First-principles data

LAK on r²SCAN geometries gives R3m InGaZnO4 with Ti substituted for 4% of the Zn atoms (4.9×10²⁰ cm⁻³) (crystalline, separate Ga and Zn layers, periodic dopants (q = 0), undoped r2SCAN cell, w/o SOC) (remark: not checked against measurements) a first moment of the lowest Ti d conduction-band level above the VBM of 3.51 eV, an Ed,min − EV for the lowest Ti d level in the conduction band of 3.49 eV, a top of the lowest Ti d level in the conduction band above the valence band edge of 3.54 eV, a lowest CB Ti d level occupation of 0.0 % and a localization on Ti of the lowest Ti d level in the CB of 79 %. LAK on r²SCAN geometries predicts that InGaZnO4 (R3m) with Ti on 4% of the In sites (4.9×10²⁰ cm⁻³) (crystal with Ga and Zn in separate layers, periodic array of neutral dopants, at the undoped r2SCAN lattice, no spin-orbit coupling) (remark: not checked against measurements) has a first moment of the lowest Ti d conduction-band level above the VBM of 2.97 eV, an Ed,min − EV for the lowest Ti d level in the conduction band of 2.87 eV, a top of the lowest Ti d level in the conduction band above the valence band edge of 3.01 eV, a lowest CB Ti d level occupation of 0.0 % and a localization on Ti of the lowest Ti d level in the CB of 82 %.